We ran DFT (r2SCAN) on RbPd2O3 (R-3m) and found that its size of the O NMR quadrupolar coupling CQ is 2.90 MHz and its highest-frequency O NQR line is 0.768 MHz.

We ran DFT (r2SCAN) on Mo3Rh4 (Immm, #71) and found that its average atomic basin volume of molybdenum from Bader analysis is 13.3 Å^3 and its average atomic basin volume of rhodium from Bader analysis is 15.2 Å^3.

When BaCa2Mg2Sn2 (R-3m, #166) is calculated with DFT (r2SCAN), the absorption cross section per unit volume of a small sphere in water from 400 to 700 nm is 12 μm²/μm³ and the absorption cross section per unit volume of a small sphere in water from 700 to 1350 nm is 3.6 μm²/μm³.

We ran DFT (r2SCAN) on BaO6RhSr2 (P21/c, #14) and found that its hole mass 5° off the c-axis is 8.4 mₑ and its mh* along b is 14 mₑ.